formula & symmetry & functional & ⟨d$_{NN}$⟩ (W site, 7-fold coordination) [Å] \\
\hline
WO$_{2}$ (tungsten(IV) oxide) & P2$_{1}$/c & DFT (PBEsol) & 2.065 \\